compound & theory & interface spacing [Å] \\
\hline
calcium zirconate (001) (orthorhombic perovskite type)/cobalt(0001) interface & r²SCAN+rVV10 & 1.50 \\